DFT results

SnGeSi₁₄ (Cm, monoclinic) by PBE+rVV10L (remark: doubtful: it includes the strain energy of another functional's geometry) => energy relative to the composition-weighted average of GeSi₇ and SnSi₇ in their C2/m forms 2.600 meV atom⁻¹